Calculated properties

gas-phase dissociation Rh(allyl)(CO)2 → Rh(allyl)(CO) + CO; ωB97M-V//ωB97X-D3(BJ) (remark: not checked against measurements); bond strength (BDE, 0 K) 1.78 eV
anatase TiO₂ co-doped with 2 Al on Ti and 2 Cl on O sites per 8 formula units, lowest in energy of the arrangements tried, relaxed to σij = 0, P1̄ space group, indexed on the ideal anatase cell with a ≤ b; LDA (remark: the same calculation in r2SCAN+rVV10 missed its lab check); soft TO mode frequency for E ∥ a 282 1/cm; soft-mode frequency along the b axis 183 1/cm; polar soft-mode frequency ωSM along c 178 1/cm; ratio of the soft-mode dielectric strength to the ionic permittivity along a 0.39; relative contribution of the soft mode to the lattice dielectric constant along b 0.22; c-axis soft-mode contribution normalized to the c-axis ionic dielectric constant 0.12
CoSi2 (space group Fm-3m), free-standing 0.71 nm thick (100) film, 5 atomic layers, both faces Si-terminated, with 7.1 Cl atoms/nm² adsorbed in an ordered layer on the top face; r²SCAN (remark: not checked against measurements); surface binding energy per adsorbed Cl atom with respect to ½ Cl₂ (negative if favourable, not ZPE-corrected) -2.20 eV
α-cristobalite SiO2(101) with 4.9 single silanols per nm², reaction O-MoCl4* + H2O → O-MoCl3(OH)* + HCl (co-reactant's ligand exchange; following O-H* + MoCl5 → O-MoCl4* + HCl; the grafted Mo is bonded to one O of the surface), 1.63 nm² cell; transition-state theory on rev-vdW-DF2//r²SCAN+rVV10 (remark: r2SCAN+rVV10 missed its lab check on barriers; a lower path may exist; the products lie above the transition state); lg(r/s⁻¹) per free surface site, gas → TS, 1 Torr, 200 °C 2.0; lg(r/s⁻¹) per free surface site, gas → TS, 1 Torr, 300 °C 1.8; lg(r/s⁻¹) per free surface site, gas → TS, 1 Torr, 400 °C 1.7; log10 of the rate constant in s⁻¹ from the adsorbed state at 100 °C 1.6; log10 of the rate constant in s⁻¹ from the adsorbed state at 200 °C 3.9; log10 of the rate constant in s⁻¹ from the adsorbed state at 300 °C 5.4
pre-reactive complex in the gas-phase reaction of TaF₅ with (CH₃)₂NNH₂ forming Ta(CH₃N(CH₃)NH)F₄ and HF, calculated as a singlet; ωB97X-D3(BJ); r_H–F (bond formed during the reaction) 2.24 Å; H-F MBO (bond formed on reaction) 0.00
Ni₅Al₃ (space group Cmmm), v_{Ni} center, a < b setting; PBEsol (remark: the same calculation in r2SCAN missed its lab check on diffusion in compounds); activation energy for migration along [001] 1.92 eV; activation energy for diffusion along c (formation + migration), stoichiometric crystal at 300 °C 2.93 eV
ordered InAs₀.₂₅P₀.₇₅ (space group P4̄3m), Crᵢ center, chemically ordered alloy, growth conditions giving the lowest formation energy, Δμ(Cr) = -0.4 eV with respect to elemental Cr; r²SCAN+rVV10 with HSE06 band edges (remark: a lower state may be missing; not checked against measurements); E_form at the VBM (q = +2) 0.78 eV; E_form at the VBM (q = +1) 0.89 eV; defect formation energy with EF halfway between the VBM and CBM 1.47 eV
pristine monoclinic HfO₂(001), surface Hf atom (bonded to 5 O, and to Cl of the adsorbate; 0.9 Å below the adsorbate-free surface's top heavy atom; one of 2 alike) beside reacted TiCl4 (split into Cl3Ti (on Hf and O) and Cl (on Hf)), adsorbate coverage of 0.95 per nm²; r²SCAN ΔSCF on r²SCAN+rVV10 geometries (remark: its lab check passed, but had no case like this; the surface is metastable, as it has a lower form; its calibration, in a metal, may not carry over; other products may be lower; less sure for a transition metal in a compound); Hf 4f7/2 BE (vs. E_vac of the adsorbate-free surface, one-point calibration to experiment) 21.96 eV
amorphous InGaZnO_x (In/Ga/Zn molar ratio 1/4/1), O atom (of a hydroxyl; neighbours Ga at 1.85 Å (which has 4 O), In at 2.22 Å (6 O); H at 0.969 Å; 0.97 Å from the defect) at interstitial H (charge +1; as a hydroxyl; nearest metals Ga at 2.5 Å, In at 2.7 Å, Ga at 2.8 Å, In at 3.1 Å and Ga at 3.2 Å); r²SCAN ΔSCF (remark: a learned potential made the glass; without the cell's charged background, about 0.2 eV higher per unit of positive charge); O 1s core-level binding energy shift relative to the O average in the defect-free film 1.61 eV
structurally distorted (100)-oriented cubic TaN with a bare surface, C atom (in C2H3O; bonded to O and C, and to Ta of the surface) of reacted acetic acid (split into C2H3O (on Ta) and OH (on Ta)), adsorbate coverage of 0.65 per nm²; PBEsol ΔSCF on r²SCAN+rVV10 geometries (remark: not checked against measurements; the thin slab distorts; the surface is metastable, as it has a lower form; the slab is probably too thin, so it may be 0.4 eV off; other products may be lower); work-function-corrected C 1s BE shift (adsorbate-free surface Φ added) relative to C bonded to 2 O and C in gas-phase AcOH -7.08 eV
4H-SiC (space group P63mc), Pb on Si's site, 4H polytype, hexagonal (h) Si site, neutral, 1e20 defects/cm³, 300 K, relaxation-time approximation; HSE06 (partly with r²SCAN force constants) + T-matrix and Boltzmann transport (remark: the same calculation in r2SCAN missed its lab check; from a small supercell, whose images affect the defect strongly); vibrational frequency below which modes carry 50% of the phonon heat flux 6.7 THz; phonon MFP Λ at κ_cum/κL = 50% 79 nm
clean Ru(0001), RuO4 adsorbed on a full inhibitor layer of isopropanol (bound by iPrOH → C3H7O* + ½ H2; 3.8 per nm²), surface cell area 1.57 nm²; transition-state theory on rev-vdW-DF2//r²SCAN+rVV10 (remark: not checked against measurements; the inhibitors move aside, over an unknown barrier; with estimated vibrations); molecular desorption activation energy from the local Arrhenius slope at 250 °C 3.99 eV; common logarithm of k_des in s⁻¹ for the molecularly adsorbed species leaving intact at 150 °C -30.3; common logarithm of k_des in s⁻¹ for the molecularly adsorbed species leaving intact at 250 °C -21.2; common logarithm of k_des in s⁻¹ for the molecularly adsorbed species leaving intact at 350 °C -15.1
bond scission in a free Ga(SiH₃) molecule yielding Ga and SiH₃; CCSD(T)//ωB97X-D3(BJ) (remark: not checked against measurements); bond strength (BDE, 0 K) 2.24 eV
gaseous RuCpCl(CO)2, name: dicarbonylchloro(cyclopentadienyl)ruthenium; ωB97M-V without VV10//ωB97X-D3(BJ); total dipole moment 5.79 D
Ir(acac)(CO)₂ on Ir(211), acac: acetylacetonate; RPBE//rev-vdW-DF2 (remark: the same calculation in rev-vdW-DF2 missed its lab check); surface binding energy of the adsorbate, Eb (negative if bound) -1.97 eV; ΔE_form (ref. Ir(s), CH₄(g), H₂O(g), H₂(g)) 8.40 eV
GaP, Ru_{Ga} center, M_tot = 1 μ_B at q = 0, M_tot = 2 μ_B at q = -1; HISS (remark: the spin is unsure; such values missed their lab check); E(q = 0, Req of q = -1) − E(q = 0, Req of q = 0) 0.22 eV; Huang-Rhys parameter for charge state 0, from the relaxed geometry of charge state -1 11; energy of the effective phonon mode at charge 0, 1D configuration coordinate for the 0/-1 transition 19 meV; E(q = -1, Req of q = 0) − E(q = -1, Req of q = -1) 0.22 eV; Huang-Rhys parameter for charge state -1, from the relaxed geometry of charge state 0 11; energy of the effective phonon mode at charge -1, 1D configuration coordinate for the 0/-1 transition 19 meV
hydroxylated monoclinic ZrO2(-111), with 4.5 bridging OH per nm², carrying the product of O-H* + Ru(tmm)(CO)3 → O-Ru(CO)3(tmm·H)*, H2 adsorbed, 1.33 nm² cell; HSE06-D3(BJ)//r²SCAN+rVV10 (remark: not checked against measurements); ΔE_ads for the molecularly adsorbed state (negative = stable) -0.15 eV
gas-phase reaction Co(MeCp)(cod) → Co(MeCp) + cod, cod: 1,5-cyclooctadiene; ωB97M(2)//PBE0-D3(BJ) (remark: not checked against measurements; far from the other functionals); BDE at 298 K 454.2 kJ/mol
AbC CbA-stacked bilayer PtS₂ with antiparallel layer orientation, at 1 GPa vertical pressure, sites listed from the bottom up, capitals for anions; r²SCAN+rVV10 (remark: not checked against measurements); relative enthalpy H_rel (reference: AbC AcB stacking) 151.29 meV per unit cell; interlayer separation measured between the facing planes of atoms 3.561 Å
amorphous InGaZnO4 with 6.9 OH per nm², O atom (in Cl3HOTa; bonded to H and Ta) of the adsorbed product of the step O-TaCl4* + H2O → O-TaCl3(OH)* + HCl (earlier: TaCl5 binds at O-H and loses Cl as HCl), coverage 0.86 per nm²; HSE06 ΔSCF on r²SCAN+rVV10 geometries (remark: its lab check passed, but had no case like this; one small patch, and a learned potential made the glass; the surface is metastable, as it has a lower form; the product may have lower forms); O 1s BE (vs. E_vac of the adsorbate-free surface, one-point calibration to experiment) 537.03 eV; O 1s core-level shift with respect to the substrate line 2.49 eV
gaseous TiCl2(OEt), name: dichloro(ethoxo)titanium; B2GP-PLYP-D3(BJ)//ωB97X-D3(BJ) (remark: not checked against measurements); vertical IP 8.08 eV; adiabatic ionization potential 7.82 eV; electron affinity at the fixed neutral geometry 0.70 eV; AEA 1.20 eV; VDE (anion) 1.66 eV
gas-phase reaction CH3CH2I → C2H4 + HI; transition-state theory on CCSD(T)//PBE0-D3(BJ) with Lindemann falloff (remark: the same calculation in ωB97M-V missed its lab check on main-group rates); log10 k (s⁻¹) at 300 °C in 100 Pa N₂ -7.3
alpha-As2Te3 (space group C2/m), P on Te's site, on the 4i site with 3 As neighbours at a mean 2.80 Å; DD-RSH-CAM (remark: this method missed its lab check); maximum stable charge state 0.00 e; lowest stable charge state -1 e
pristine (0001) facet of α-Al₂O₃, etch step (*Br)2(*O)3AlBr → the surface without it + AlBr3(g) (AlBr3 leaving; once the site has reacted with 3 HBr), cell area 1.37 nm²; HSE06-D3(BJ)//r²SCAN+rVV10; calculated thin-slab bandgap (before the etch step, surface states included) 5.06 eV; pre-reaction highest occupied energy level of the slab with respect to vacuum -7.49 eV; E_LUMO (slab, before reaction, vs. vacuum) -2.43 eV
amorphous Si₃N₄ with surface densities of 4.3 NH₂ and 4.3 NH per nm², reaction N-H* + Ru(cymene)(chd) → N-Ru(cymene)(chd·H)* (Ru(cymene)(chd) = (1,3-cyclohexadiene)(p-cymene)ruthenium) at a full inhibitor layer of acetylacetone (enol) (bound by Hacac + NH2* → C5H7O2* + NH3; 3.4 per nm²), less one molecule per cell,, surface cell area 1.16 nm²; rev-vdW-DF2//r²SCAN+rVV10 (remark: not checked against measurements; a higher saddle may lie on the way; a spectator ligand has slipped on or left its metal; from a constrained structure, not a true saddle; its edge-sharing tetrahedra may be unusually reactive; one patch of a glass that a learned potential made; the slab has a lower form); transition-state energy relative to the separated reactants 4.13 eV; change in transition-state energy due to the inhibitor (inhibited − uninhibited, most favorable site on each) 3.44 eV
amorphous In-Ga-Zn oxide (In:Ga:Zn = 3:2:1), O atom (neighbours Ga at 1.84 Å (which has 4 O), Ga at 2.10 Å (5 O), In at 2.26 Å (5 O), In at 2.43 Å (6 O); 3.83 Å from the defect) at an O vacancy holding one H (charge +1; as H on metal; the missing O was bonded to 2 In and 1 Zn; nearest metals In at 1.9 Å, Zn at 2.3 Å, In at 2.6 Å, Ga at 2.9 Å and Ga at 3.3 Å); HSE06 ΔSCF on r²SCAN geometries (remark: not checked against measurements; a learned potential made the glass; includes a lasting rearrangement of the glass; without the cell's charged background, about 0.2 eV higher per unit of positive charge); O 1s core-level binding energy shift relative to the O average in the defect-free film 0.35 eV
clean Mo(110), reaction [C4H9S]* + Ru(EtCp)2 → EtCp* + [C4H9S]Ru(EtCp) (Ru(EtCp)2 = bis(ethylcyclopentadienyl)ruthenium) at a full inhibitor layer of butanethiol (bound by BuSH → C4H9S* + ½ H2; 5.9 per nm²), less one molecule per cell,, 1.54 nm² periodic slab, gas held at 10 Pa; transition-state theory on optB88-vdW//r²SCAN+rVV10 (remark: not checked against measurements; a structure isn't fully relaxed; from a constrained structure, not a true saddle; the final products' energy is unknown; with estimated vibrations); log10(r_net / s⁻¹) per site at 150 °C, competing reactions neglected -51.3; log10(r_net / s⁻¹) per site at 250 °C, competing reactions neglected -41.8; log10(r_net / s⁻¹) per site at 350 °C, competing reactions neglected -35.3
rutile TiO₂ (space group P4₂/mnm), Clᵢ center, best-case growth conditions for incorporation, μ_Cl = -1.2 eV with the elemental standard state as zero; r²SCAN with HSE06 band edges (remark: a lower state may be missing; the guest may have taken a host atom's site; not checked against measurements); E_form at the VBM (q = +1) 4.11 eV; E_form at the VBM (q = -1) 7.52 eV; defect formation energy with EF halfway between the VBM and CBM 5.80 eV
gas-phase reaction e + ZrCl₂(NH₂)₂ → NH₂⁺ + ZrCl₂(NH₂) + 2e; r²SCAN-D4//ωB97X-D3(BJ) (remark: not checked against measurements); thermochemical threshold at 0 K 15.15 eV
amorphous indium gallium zinc oxide (In:Ga:Zn = 2:1:1 in atomic ratio) with interstitial hydrogen, structure 7, 171 atoms per cell, EF = EC, μ = ½E(H₂); r²SCAN (remark: a learned potential made the glass; the activation energy is too high, to judge by measurements); sum of the lowest formation energy and the long-range migration barrier, charge +1 -0.18 eV
Pca21-phase ZrO₂ doped with 6.25% Gd and 3.12% Ti (cation-site basis) and containing 1.56% compensating O vacancies (O-site basis), mechanically free, single Zr₂₉Gd₂TiO₆₃ SQS, monodomain, long axis as 1, polarization as 3, sign of P taken from the fluorite reference; PBEsol (remark: not checked against measurements); thin-film piezoelectric coefficient d33,f along c, substrate-clamped -3.81 pm/V
amorphous In-Ga-Zn oxide (In:Ga:Zn = 2:3:1), In atom (neighbours O at 2.09, 2.14, 2.17, 2.19 and 2.21 Å; nearest metal Ga at 3.12 Å; 2.58 Å from the defect) at an O vacancy (charge +1; the missing O was bonded to 1 In and 2 Ga; nearest metals Ga at 1.9 Å, In at 2.6 Å, Ga at 2.8 Å, In at 3.2 Å and Ga at 3.5 Å); LAK on r²SCAN geometries (remark: not checked against measurements; a learned potential made the glass; it may ionize in a larger cell; the isotropic part lacks core polarization; this form is never the stable one in HSE06); a_iso(¹¹⁵In) 280 MHz; smallest-magnitude eigenvalue of the In-115 hyperfine matrix 270 MHz; middle eigenvalue of the In-115 hyperfine matrix (ordered by magnitude) 271 MHz; largest-magnitude eigenvalue of the In-115 hyperfine matrix 299 MHz